crystal	space group	system	functional	remark	result
β-Si3N4(0001) (OH: 6.0 nm⁻², NH: 6.0 nm⁻²)	-	band of the bend of NH bonded to two Si (mixed with the torsion of OH bonded to Si; the lower in wavenumber of 2 such; 2 modes per cell) at the reacting site before the step O-H* + HfCl4 → O-HfCl3* + HCl, 1.5 nm² cell	DFT (PBEsol)	not checked against measurements; rough, from few k-points	integrated IR absorption intensity per cell, summed over both in-plane polarisations 180 km/mol
zincblende AsGa	F-43m, No. 216	W in an interstitial position (W_i), net spin 1 μB at charge +1 and 0 μB at charge 0	DFT (r2SCAN)	such values missed their lab check	energy released on relaxing charge state +1 from the equilibrium geometry of charge state 0 to its own 0.17 eV; Huang-Rhys parameter for charge state +1, from the relaxed geometry of charge state 0 14; ħω_eff, charge state q = +1, along the +1/0 configuration coordinate 11 meV; energy released on relaxing charge state 0 from the equilibrium geometry of charge state +1 to its own 0.17 eV; Huang-Rhys parameter for charge state 0, from the relaxed geometry of charge state +1 12; ħω_eff, charge state q = 0, along the +1/0 configuration coordinate 13 meV
protonolysis reaction GeCl(NH2)3(g) + NH3(g) → Ge(NH2)4(g) + HCl(g)	-	-	ωB97X-D3(BJ)	-	d(Ge–N) of the new bond in the first product 1.83 Å; first-product Mayer bond order for the newly created Ge–N bond 1.11; first product's Hirshfeld charge on germanium 0.53 e; d(H–Cl) of the new bond in the second product 1.28 Å; Mayer's bond order for the new hydrogen-chlorine bond in the second-listed product 0.99
bare NiSi(010), in the setting Pnma, whose b is the shortest axis	-	recoil ejection of Si from the surface, kick 25° from the outward normal at a random open azimuth to the Si atom, which has 4 Si-Ni and 1 Si-Si bonds to the surface and lies 0.01 Å below the highest atom, 1.13 nm² cell at 0 K, one trajectory after a recoil of 9.137 eV	r2SCAN molecular dynamics	-	restoring force on the silicon atom at t = 71.06 fs 1.03 eV/Å; restoring force on the silicon atom at t = 90.51 fs 0.54 eV/Å; restoring force on the silicon atom at t = 113 fs 0.23 eV/Å
the gas-phase ligand exchange Cu(dmap)2 + SiH2Cl2 → CuH(dmap) + SiHCl2OCH(CH2N(CH3)2)(CH3)	-	dmap: 1-dimethylamino-2-propoxide	ωB97M-V//ωB97X-D3(BJ)	not checked against measurements	ΔH_r(T = 298 K) 11.7 kJ/mol; reaction Gibbs energy Δ_rG at 100 °C and 1 bar 4.7 kJ/mol; reaction Gibbs energy Δ_rG at 200 °C and 1 bar 2.5 kJ/mol; reaction Gibbs energy Δ_rG at 300 °C and 1 bar 0.1 kJ/mol; reaction Gibbs energy Δ_rG at 400 °C and 1 bar -2.3 kJ/mol
low-cristobalite SiO2 (101) facet carrying trimethylsilyloxy groups at 2.4/nm² and OH at 2.4/nm²	-	C atom (in a molecule with no bond to the surface; bonded to 3 H and Hf) of intact adsorbed Hf(MeCp)2Me(OMe), coverage 0.61 per nm²	r2SCAN ΔSCF on r2SCAN+rVV10 geometries	not checked against measurements; one of several forms of this termination	core-level C 1s binding-energy shift (relative to C bonded to 3 H and Hf in gaseous Hf(MeCp)2Me(OMe)) -0.70 eV; initial-state part of the C 1s shift (relative to C bonded to 3 H and Hf in gaseous Hf(MeCp)2Me(OMe)) -0.11 eV; final-state (screening) part of the C 1s shift (relative to C bonded to 3 H and Hf in gaseous Hf(MeCp)2Me(OMe)) -0.59 eV
clean Si(111)-2×2 with adatoms	-	reaction Si3H8(g) → Si3H7* + H* (dissociative adsorption; Si3H7 goes to the Si rest atom and H to the Si adatom) at an adatom and the nearest rest atom (bare Si and bare Si), 1.54 nm² cell	HSE06-D3(BJ)//r2SCAN+rVV10	not checked against measurements	binding energy before reaction (negative if bound) -0.75 eV; product energy referenced to the separated reactants -2.62 eV
Me-amd loss from adsorbed Al(Me-amd)(C2H5) on Al-terminated NiAl(100), giving adsorbed Al(C2H5) and adsorbed Me-amd	-	Me-amd: N,N'-dimethylacetamidinate	r2SCAN+rVV10//rev-vdW-DF2	the same calculation in rev-vdW-DF2 missed its lab check	reaction barrier measured from the adsorbed reactant 0.89 eV